Simulation summary

Task: estimate the linear response in r²SCAN result for Ti6C5 in C2/m.
Answer: electron-phonon coupling strength 0.23

Task: estimate the linear response in r²SCAN result for Ru₃Al₂B₂ in Cmmm.
Answer: electron-phonon coupling strength 0.98

Task: estimate the linear response in r²SCAN result for Y3Mg5 in Cmmm.
Answer: electron-phonon coupling strength 0.28

Task: estimate the linear response in r²SCAN result for Y4ZnS2 in Cmcm.
Answer: electron-phonon coupling strength 0.53

Q: What does linear response in r²SCAN give for Mo2GaC MAX phase in P63/mmc?
A: The electron-phonon coupling strength is 0.86.

Q: What does linear response in r²SCAN give for hexagonal tantalum disilicide?
A: The electron-phonon coupling strength is 0.38.

Q: What does linear response in PBEsol give for hexagonal ZrP in P63/mmc?
A: The electron-phonon coupling strength is 0.22.

Task: estimate the linear response in r²SCAN result for Ti3NbC4 in Cmmm.
Answer: electron-phonon coupling strength 0.41

Q: What does linear response in r²SCAN give for NiAl₂ in Fm3̄m (spin-orbit: if heavy)?
A: The electron-phonon coupling strength is 0.33.

Task: estimate the linear response in r²SCAN result for Pr₄As₃Se in Cmmm.
Answer: electron-phonon coupling strength 0.21

Task: estimate the linear response in r²SCAN result for Zr8N5 in R-3m.
Answer: electron-phonon coupling strength 0.64

Task: estimate the linear response in PBEsol result for ScHfN₂ in R3̄m.
Answer: electron-phonon coupling strength 0.41

Q: What does linear response in r²SCAN give for ZrMoP in P6̄2m?
A: The electron-phonon coupling strength is 0.28.

Q: What does linear response in r²SCAN give for cubic copper diselenide?
A: The electron-phonon coupling strength is 0.61.

Q: What does linear response in r²SCAN give for NbMoGaC in P3̄m1?
A: The electron-phonon coupling strength is 0.72.

Q: What does linear response in r²SCAN give for YPd₅As in P4/mmm?
A: The electron-phonon coupling strength is 0.21.